| compound | space group | system | theory | density of states N(E) averaged over approximately EF ± 0.2 eV [states/eV per atom] | direction-averaged in-plane stress σip (positive for tension) [GPa] |
|---|---|---|---|---|---|
| ScPt2Ga7 | No. 139 | biaxially strained by +1.2% in the (110) plane | GGA-PBEsol | 0.273 | 1.748 |